DFT results

- trigonal BaSbAsO6 (space group P312): G0W0+BSE binding energy of the lowest direct exciton 0.873 eV, refractive index at 589 nm with excitons 1.857
- tetragonal Hf4Ru5Zn (space group P4/mmm): r²SCAN+SOC (remark: doubtful: it includes the strain energy of another functional's geometry) energy of formation -0.71 eV/atom
- MgHg3S4 (space group R3m), +2% uniaxial strain along [1-100]: r2SCAN energy relative to the unstrained cell 1.428 meV/atom, uniaxial stress, positive in tension 0.937 GPa
- Ca4ZnCu5Sn2 (space group Amm2): PET-OMAD-S (machine-learned potential) energy of formation -0.30 eV/atom